First-principles data

tetralithium silicate (Li<sub>4</sub>SiO<sub>4</sub>) [Cmcm] by LAK (remark: doubtful) -> hole mass (harmonic mean over directions) 2.828 m_e
sodium bismuth disulfide (NaBiS<sub>2</sub>) [R-3m], (11-20) face, film thickness 8.0 Å by DFT-r2SCAN -> electron affinity 2.82 eV
rock-salt calcium monoselenide, (110) face, film thickness 6.3 Å by revTPSS -> surface energy 0.91 J/m2
Ga<sub>2</sub>In<sub>3</sub> [I4/mmm] by DFT-PBE -> volume 24.1 Å³/atom